Calculated properties

LDA on r2SCAN+rVV10 geometries gives a free-standing (111) film of 6 cation layers cut from monoclinic (P21/c) HfO2 (bare, doped with 2 N for O and 1 O vacancy per 49 Å² cell, dopants in the outermost cation layer) (remark: the same calculation in r2SCAN+rVV10 missed its lab check) a ΔE_seg referenced to the centre of the slab (negative favours segregation) of -0.637 eV per N. one-shot HSE06 on r2SCAN+rVV10 orbitals and geometries predicts that a free-standing (110)-cut membrane of rutile-structured TiO2 (P42/mnm) comprising 6 cationic layers (2×1 cell, bare, doped with 1 N for O and 1 F for O per 38 Å² cell, dopants in the second cation layer) (remark: the same calculation in r2SCAN+rVV10 missed its lab check) has a ΔE_seg referenced to the centre of the slab (negative favours segregation) of 0.056 eV per N.